Simulation summary

Task: estimate the r2SCAN+rVV10 result for Li2 Mo1 O6 Te1 [#146].
Answer: magnetization M 0.00 μB/atom

Task: estimate the DFT-r2SCAN result for As4 Ta5 [#87].
Answer: magnetization M 0.00 μB/atom

Task: estimate the r2SCAN+rVV10 result for Al5 H4 Li5 Zn2 [#166].
Answer: magnetization M 0.00 μB/atom

Task: estimate the rev-vdW-DF2 result for In1 Ne1 [#164].
Answer: magnetization M 0.00 μB/atom